Calculated properties

Si vacancy near the pseudomorphic Si₀.₇₅Ge₀.₂₅/Si(001) interface, 2.1 Å into the Si0.75Ge0.25 from interface 1, at a site bonded to 4 Si / HSE06 (remark: one site in one model; this method missed its lab check) / transition level above valence band of Si0.75Ge0.25 (-1/-2) 0.63 eV / transition level below conduction band of Si0.75Ge0.25 (-1/-2) 0.28 eV / transition level above valence band of Si (-1/-2) 0.89 eV / transition level below conduction band of Si (-1/-2) 0.23 eV